According to rev-vdW-DF2//r²SCAN+rVV10, the ligand transfer F* + AlCl(CH3)2 → Cl* + AlF(CH3)2, which hands Cl to a top Hf atom (originally bonded to 6 F) on HfF4(-111) (1.78 nm² cell) (remark: not checked against measurements) has a binding energy of the reactant on the surface before reaction (negative if bound) of -1.37 eV, a ΔE_rxn (separated reactants → separated products) of -0.01 eV, an energy of reaction from the isolated reactants to the adsorbed products, without desorption of -1.29 eV and a desorption energy of the volatile product of 1.27 eV.
According to r²SCAN+rVV10, the reaction H2O → OH* + H* (dissociative adsorption) on bare monoclinic HfO2(-111) (periodic cell with a 1.31 nm² cross section) (remark: not checked against measurements) has a reactant Ead (negative for exothermic adsorption) of -1.49 eV, an E(product) − E(separated reactants) of -1.44 eV and a ΔE_rxn relative to the separated reactants, best site found of -1.73 eV.
At the r²SCAN+rVV10 level, the reaction O-ZnCl* + H2O → O-Zn(OH)* + HCl (co-reactant's ligand exchange; following O-H* + ZnCl2 → O-ZnCl* + HCl; the grafted Zn is bonded to one O and one OH of the surface) on α-cristobalite SiO2(101) with 4.9 single silanols per nm² (1.63 nm² cell) (remark: not checked against measurements) shows a reactant Ead (negative for exothermic adsorption) of -1.06 eV, a ΔE_rxn (separated reactants → separated products) of 0.82 eV, an E_rxn at the preferred site among those considered (non-interacting reactants to non-interacting products) of 0.70 eV, an E(adsorbed products before desorption) − E(separated reactants) of 0.35 eV and an E_des of the gas-phase product of 0.47 eV.
At the rev-vdW-DF2//r²SCAN+rVV10 level, the reaction N-AlMe(NH2)* + NH3 → N-Al(NH2)2* + CH4 (co-reactant's ligand exchange; following N-H* + AlMe3 → N-AlMe2* + CH4 and then N-AlMe2* + NH3 → N-AlMe(NH2)* + CH4; the grafted Al is bonded to one N and two NH2 of the surface) on β-phase Si3N4(0001) at coverages of 6.0 NH2 nm⁻² and 6.0 NH nm⁻² (periodic cell with a 1.50 nm² cross section) (remark: not checked against measurements) shows a reactant Ead (negative for exothermic adsorption) of -0.41 eV, a ΔE_rxn (separated reactants → separated products) of -0.89 eV, an E(adsorbed products before desorption) − E(separated reactants) of -1.03 eV and an E_des of the gas-phase product of 0.14 eV.
At the rev-vdW-DF2//r²SCAN+rVV10 level, the etch step *GaBr + HBr(g) → *GaBr-Br + H (on 1 N), where Br is shared with Ga (HBr splitting its H-Br bond; once the site has reacted with 1 HBr) on bare GaN(10-10) (0.99 nm² cell) (remark: not checked against measurements) shows an initial-state adsorption energy Ead (negative for binding) of -0.75 eV.
At the r²SCAN+rVV10 level, the reaction Si3H8(g) → SiH(SiH3)2* + H* (dissociative adsorption; SiH(SiH3)2 goes to the Sn atom and H to the Ge atom) at neighbouring atoms of two dimers in one row (bare Ge and bare Sn) on adsorbate-free Ge(001)-(2×1) (2.56 nm² slab cell) (remark: not checked against measurements) shows a pre-reaction adsorption energy, negative when bound of -0.73 eV.
According to r²SCAN+rVV10, the reaction Ge2H6(g) → GeH3* + GeH3* (dissociative adsorption; the two halves go to facing atoms of two dimer rows) at whichever two nearby dimer atoms give the lowest path (bare Si and bare Si) on clean Si(001)-(2×1) under +1.5% biaxial strain (2.44 nm² slab cell) (remark: not checked against measurements) has a pre-reaction adsorption energy, negative when bound of -0.72 eV.
According to rev-vdW-DF2//r²SCAN+rVV10, the ligand transfer O* + SOCl2 → O-SOCl* + Cl*, which hands Cl to a top Sc atom (originally bonded to 5 O) on bare bixbyite Sc2O3(111) (1.67 nm² cell) (remark: not checked against measurements) has a binding energy of the reactant on the surface before reaction (negative if bound) of -0.87 eV.
According to HSE06-D3(BJ)//r²SCAN+rVV10, the reaction O-Ga(NMe2)2* + H2O → O-Ga(NMe2)(OH)* + HNMe2 (co-reactant's ligand exchange; following O-H* + Ga(NMe2)3 → O-Ga(NMe2)2* + HNMe2; the grafted Ga is bonded to two O of the surface) on hydroxylated cubic bixbyite In2O3(111) with 3.4 bridging OH groups per nm² (1.78 nm² slab cell) (remark: not checked against measurements) has a pre-reaction adsorption energy, negative when bound of -1.17 eV, a ΔE_rxn from the separated reactants to the separated products of -0.07 eV, an energy change from the separated reactants to the separated products, at the energetically preferred site found of -0.13 eV, an energy of reaction from isolated reactants to adsorbed products, before any product desorbs of -0.94 eV and a desorption energy of the gas-phase product of 0.87 eV.
At the RPBE//r²SCAN+rVV10 level, the etch step CHF3(g) → CHF2 (on 1 La and 1 O) + F (on 3 La), with the surface's La-O formed (CHF3 breaking its C-F bond) on clean hexagonal La2O3(0001) (periodic slab with a lateral area of 1.20 nm²) (remark: not checked against measurements) shows an initial-state adsorption energy Ead (negative for binding) of 0.10 eV and an energy change on forming the product from the separated reactants of -1.08 eV.
At the rev-vdW-DF2//r²SCAN+rVV10 level, the reaction O-AlEt2* + O3 → O-AlEt(CH2CH2-OOOH)* (oxidant's insertion; following O-H* + AlEt3 → O-AlEt2* + C2H6; the grafted Al is bonded to one O and one OH of the surface) on hydroxylated α-Al2O3(0001), with 15.3 bridging OH per nm² (1.37 nm² cell) (remark: not checked against measurements; its electronic state is in doubt) shows a pre-reaction adsorption energy, negative when bound of -0.58 eV.
At the RPBE//r²SCAN+rVV10 level, the etch step CH3F(g) → CH3 (on 2 Ag) + F (on 3 Ag) (CH3F breaking its C-F bond) on Ag(111) at zero adsorbate coverage (lateral cell area of 1.15 nm²) (remark: not checked against measurements) shows a binding energy of the reactant on the surface before reaction (negative if bound) of 0.16 eV and an energy of the product relative to the separated reactants of 1.00 eV.
At the RPBE//r²SCAN+rVV10 level, the reaction TiCl4 → TiCl3* + Cl* (dissociative adsorption) on Co(0001) surface, no adsorbates or surface termination groups (0.84 nm² slab cell) (remark: not checked against measurements) shows a pre-reaction adsorption energy, negative when bound of -0.38 eV, an E(product) − E(separated reactants) of -0.44 eV and a ΔE_rxn from the separated reactants to the product, at the most favourable site found of -0.56 eV.
According to r²SCAN+rVV10, the etch step *Ti + *OH + HCl(g) → *Ti-Cl + H2O(g) (HCl turning OH into H2O; once the site has reacted with 1 HCl) on anatase TiO2(001) without adsorbates (lateral cell area of 1.28 nm²) (remark: not checked against measurements; the surface is metastable, as it has a lower form) has a binding energy of the reactant on the surface before reaction (negative if bound) of -0.38 eV.
At the RPBE//r²SCAN+rVV10 level, the ligand transfer F* + HCl → Cl* + HF, which hands Cl to a top Sc atom (originally bonded to 6 F) on hexacoordinate site on the (100) face of ScF3 (lateral cell area of 1.62 nm²) (remark: not checked against measurements) shows a binding energy of the reactant on the surface before reaction (negative if bound) of 0.20 eV, a ΔE_rxn (separated reactants → separated products) of 0.28 eV, an energy of reaction from the isolated reactants to the adsorbed products, without desorption of -0.47 eV, a desorption energy of the volatile product of 0.74 eV and an energy of reaction from isolated reactants to desorbed products, with the surface in its most stable structure found of 0.32 eV.
At the RPBE//r²SCAN+rVV10 level, the reaction In(CH3)3(g) + NH2* → NH(In(CH3)2)* + CH4(g) (exchange with a surface group; the two bonds swap partners) at a surface In atom on H-terminated InN(0001) apart from the reaction site (three-quarters of the surface atoms H-terminated, an adjacent In among them, A = 1.30 nm² per cell) (remark: not checked against measurements; the surface rearranged as it relaxed) shows a pre-reaction adsorption energy, negative when bound of 0.20 eV.
According to RPBE//r²SCAN+rVV10, the reaction GeCl2(g) + Cl* → GeCl3* (insertion in a surface bond) at a surface Ge atom on Ge(001)-2x1:Cl (2.56 nm² slab cell) (remark: not checked against measurements) has a pre-reaction adsorption energy, negative when bound of 0.16 eV and an E(product) − E(separated reactants) of 0.51 eV.
At the RPBE//r²SCAN+rVV10 level, the reaction H2Se(g) → SeH* + H* (dissociative adsorption; SeH goes to the In atom and H to the P atom) at the two atoms of one dimer (bare In and bare P) on clean InP(001)-2×4 with mixed dimers (2.77 nm² cell) (remark: not checked against measurements) shows a reactant Ead (negative for exothermic adsorption) of -0.06 eV and an E(product) − E(separated reactants) of -1.00 eV.
According to rev-vdW-DF2//r²SCAN+rVV10, the ligand transfer F* + Zn(C2H5)2 → C2H5* + ZnF(C2H5), which hands C2H5 to a top Al atom (originally bonded to 6 F) on α-AlF3(01-12) at its sixfold site (1.92 nm² cell) (remark: not checked against measurements) has a binding energy of the reactant on the surface before reaction (negative if bound) of -0.91 eV and a ΔE_rxn (separated reactants → separated products) of 0.78 eV.
At the rev-vdW-DF2//r²SCAN+rVV10 level, the reaction NH3(g) → NH2* + H* (dissociative adsorption) at the two atoms of one dimer (bare C and bare C) on otherwise H-covered diamond(001)-2×1 (1.01 nm² cell) (remark: not checked against measurements) shows a pre-reaction adsorption energy, negative when bound of -0.21 eV and an E(product) − E(separated reactants) of -2.70 eV.
At the HSE06-D3(BJ)//r²SCAN+rVV10 level, the etch step (*Ge)2SiCl2 + H(g) → (*Ge)SiHCl2 + *Ge• (H• breaking the Si-Ge back bond, from the Si side; once the site has reacted with 1 Cl2) on Si0.5Ge0.5(100)-(2×1):Cl (one Cl per dimer atom) (starting coordination of one Si at the site: 2 Cl at 2.03, 2.09 Å + 2 Ge at 2.37, 2.43 Å, scissile bond 2.43 Å, A_cell = 1.22 nm²) (remark: not checked against measurements; includes the strain of a crowded layer; one random arrangement of the alloy) shows an initial-state adsorption energy Ead (negative for binding) of -0.03 eV, an energy change on forming the product from the separated reactants of -1.61 eV and a reaction energy ΔE at the best site identified (product minus isolated reactants) of -2.23 eV.
At the RPBE//r²SCAN+rVV10 level, the reaction O-H* + Sn(hmds)2 → O-Sn(hmds)* + SiMe3(NHSiMe3) (first ligand exchange; hmds = bis(trimethylsilyl)amido) on hydroxylated rutile SnO2(110), with 4.7 terminal OH and 4.7 bridging OH per nm² (1.29 nm² cell) (remark: not checked against measurements; sensitive to the slab's thickness) shows a pre-reaction adsorption energy, negative when bound of 1.51 eV and an energy change from the separated reactants to the separated products, at the energetically preferred site found of -0.68 eV.
According to rev-vdW-DF2//r²SCAN+rVV10, the ligand transfer F* + SiCl3(CH3) → Cl* + SiFCl2(CH3), which hands Cl to a top Ga atom (originally bonded to 5 F) on fivefold site on the (01-12) surface of GaF3 (lateral cell area of 2.01 nm²) (remark: not checked against measurements) has a binding energy of the reactant on the surface before reaction (negative if bound) of -0.70 eV and an energy of reaction from the isolated reactants to the adsorbed products, without desorption of -1.11 eV.
According to HSE06-D3(BJ)//r²SCAN+rVV10, the reaction O-H* + Zr(NEt2)4 → O-Zr(NEt2)3* + HNEt2 (first ligand exchange) on hydroxylated monoclinic ZrO2(-111), with 4.5 bridging OH per nm² (1.33 nm² cell) (remark: not checked against measurements; includes a rearrangement of the surface) has a reactant Ead (negative for exothermic adsorption) of -2.39 eV.